Computed values

MnFe6Pt (Cmmm) (at 1.5 GPa) was studied in PW91, where its total magnetic moment per atom equals 2.23 μB/atom.
Hf3V2Se10 (P-3m1) (+1.5% biaxial strain in the (0001) plane) was studied in PBE+D3(BJ) (remark: doubtful), where its total magnetic moment per atom equals 0.15 μB/atom.